Compound & Space group & Method & Wavelength (dip in reflectance) [nm] & Reflectance (dip in reflectance) [%] \\
\hline
MgNbRuIr & F-43m, #216 & r2SCAN meta-GGA & 540 & 51 \\
RaAsF & Cmcm, #63 & r2SCAN+rVV10 & 540 & 10 \\
WMoCo$_{2}$P$_{4}$ & P-6m2, #187 & r2SCAN meta-GGA & 520 & 43 \\
La3Ir2Ge7 & Cmmm & r2SCAN meta-GGA & 700 & 52 \\